Calculated properties

| Formula | Symmetry | Method | Density of states N(E) averaged over approximately E<sub>F</sub> ± 0.2 eV [states/eV per atom] | Maximum local spin moment [Bohr magnetons] | max. abs. orbital moment on a single atom [Bohr magnetons] |
|---|---|---|---|---|---|
| Cs2TlMnCl6 | Fm-3m | r2SCAN+SOC | 0.202 | 4.053 | 0.003 |